First-principles data

Formula	Functional	Calculated bandgap energy [eV]	expt.
ilmenite-type zinc metatitanate	DD-RSH-CAM	6.0	band gap = 3.1 eV